DFT results

Task: estimate the r²SCAN+rVV10 result for CdAg2GeS4 [#31].
Answer: density ρ 4.86 g cm⁻³, energy above the lowest-energy combination of other phases -9 meV atom⁻¹ and cohesive energy 3.43 eV atom⁻¹
When it is measured, the density is 4.8334 g/cm³ (orthorhombic, Pmn2_1, X-ray density).

Task: estimate the r²SCAN+rVV10 result for CdMgGe2P4 [#82].
Answer: K0 75 GPa

Q: What does r²SCAN+rVV10 give for RuMg2Cl6 [#148]?
A: The magnetization M is 0.00 μB/atom.

Q: What does DFT-r2SCAN give for Ti6N5 [#12]?
A: The density ρ is 5.23 g cm⁻³, the energy above the lowest-energy combination of other phases is -31 meV atom⁻¹, the cohesive energy is 6.59 eV atom⁻¹ and the D(EF) is 0.45 per eV per atom.